| compound | symmetry | system | method | result |
|---|---|---|---|---|
| SnGe2Si3N8 | Pm, No. 6 | - | optB88-vdW | computed band gap E_g 2.32 eV |
| PbGaAu4 | R3, No. 146 | at a pressure of 12 GPa | PBE+D3(BJ) | mean density of states in a window of roughly ±0.2 eV centred on E_F 0.292 states/eV per atom |